Computed values

low quartz (SiO$_{2}$), H–C defect pair (H$_{\mathrm{i}}$–C$_{\mathrm{O}}$), charge 0, spin 1/2, about C1 symmetry, nucleus: O with 2 Si at 1.61 to 1.62 Å, 2.85 Å from the atom with the most spin
functional: DD-PBE0 on HSE06 geometries
isotropic part of the ¹⁷O hyperfine tensor: -3.52 MHz
¹⁷O anisotropic HFCC A$_{aniso}$ (A∥ = A$_{iso}$ + 2A_aniso): -3.24 MHz
¹⁷O NQCC: -5.30 MHz
net spin within the atom's Voronoi cell: 0.018 electrons